Within r2SCAN, a substitutional silicon impurity at the gallium site (Si_Ga) in a sheet of GaTeCl (1 in 12) is found to have a total spin moment per cell of 1 μB and a maximum local spin moment of 0.133 μB.

Within LDA, a substitutional lanthanum impurity at the hafnium site (La_Hf) in tetragonal HfZrO4 [No. 115] (1 in 4) is found to have a total spin moment per cell of 0.996 μB and a maximum local spin moment of 0.060 μB.